1. beta-silicon nitride, O-vacancy pair (ON–VN), on the N site with 3 Si neighbours at a mean 1.73 Å and the N site with 3 Si neighbours at a mean 1.74 Å, net spin 1 μB at charge +1 and 0 μB at charge 0: HSE (remark: one charge is never the lowest (negative U); such values missed their lab check) free-to-bound emission linewidth at 0 K (electron capture in charge state +1) 0.63 eV
2. HfO2 [Pca21], C on O's site, on the O site with 4 Hf neighbours at a mean 2.18 Å, net spin 0 μB at charge +2 and 1 μB at charge +1, in a metastable form at charge +2: r²SCAN (remark: such values missed their lab check) free-to-bound emission linewidth at 0 K (electron capture in charge state +2) 0.54 eV
3. wurtzite AlN [P63mc], Si on Al's site next to a vacancy of N, net spin 0 μB at charge 0 and 1 μB at charge -1: DD-r²SCAN (remark: a lower electronic state was found; such values missed their lab check) emission bandwidth at 0 K for hole capture by a center of charge -1 0.54 eV
4. monoclinic zirconia [P2_1/c], Zr interstitial (Zr_i), net spin 1 μB at charge +3 and 0 μB at charge +2: HISS (remark: the host also self-traps holes; such values missed their lab check) emission bandwidth at 0 K for hole capture by a center of charge +2 0.49 eV
5. C-type yttrium oxide, Cu substitutional on Y (CuY), on the Y site with 6 O neighbours at a mean 2.28 Å, net spin 2 μB at charge 0 and 1 μB at charge -1, in a metastable form at charge -1: HISS (remark: the host also self-traps holes; such values missed their lab check) emission bandwidth at 0 K for hole capture by a center of charge -1 0.46 eV
6. rutile titanium dioxide [P4_2/mnm], H in an interstitial position (H_i), net spin 0 μB at charge +1 and 1 μB at charge 0: HSE (remark: depends on the cell's size; the host also self-traps holes; such values missed their lab check) emission bandwidth at 0 K for hole capture by a center of charge 0 0.49 eV
7. monoclinic gallium oxide, Ca-vacancy pair (CaGa–VGa), on the Ga site with 4 O neighbours at a mean 1.84 Å and the Ga site with 6 O neighbours at a mean 2.00 Å, net spin 2 μB at charge 0 and 1 μB at charge -1: DD-r²SCAN (remark: the same atoms are lower as another defect; such values missed their lab check) free-to-bound emission linewidth at 0 K (electron capture in charge state 0) 0.59 eV
8. HZO [Pc], C-H pair (C_O–H_i), on the O site with 2 Hf + 1 Zr neighbours at a mean 2.11 Å, net spin 1 μB at charge 0 and 0 μB at charge -1, in a metastable form at charge -1: HISS (remark: one charge is never the lowest (negative U); the host also self-traps holes; such values missed their lab check) emission bandwidth at 0 K for hole capture by a center of charge -1 0.51 eV